Simulation summary

We ran HISS on interstitial H near the interface of nitrided SiO2 on the polar faces of 4H-SiC (3.5 Å into the amorphous SiO2 from interface 1, the Si face, (0001), of 4H-SiC against nitrided SiO2, bonded to 1 C at charge +1, bonded to 1 Si at charge -1) (remark: one site in one model; one charge is only metastable; its depth differs with its charge; the same calculation in HSE06 missed its lab check) and found that its position of the +1/0 charge transition level relative to the valence-band maximum of 4H-SiC is 4.90 eV.